DFT results

Task: estimate the r2SCAN result for Sc12Ni5In intermetallic (Immm).
Answer: heat of formation -0.37 eV/atom

Q: What does r2SCAN+rVV10 shifted to the HSE06 gap give for C7H5AgN2 (P2_1/c)?
A: The n(0) is 1.95, the optical permittivity ε_opt is 3.80, the refractive index at 589 nm is 2.02, the long-wavelength birefringence is 0.172, the birefringence at 589 nm is 0.186 and the ν_d is 20.

Q: What does r2SCAN give for Sr2MgRhZn6 (R-3m)?
A: The Sr 4d contribution to N(E_F) in states per eV per Sr atom is 0.87, the Rh 4d contribution to N(E_F) in states per eV per Rh atom is 0.54 and the Zn 3d contribution to N(E_F) in states per eV per Zn atom is 0.009.

Task: estimate the r2SCAN+U result for GdMoO4 (I41/amd).
Answer: mean combined spin moment of each Gd atom and the polarization it induces 7 Bohr magnetons and mean combined spin moment of each Mo atom and the polarization it induces 1 Bohr magnetons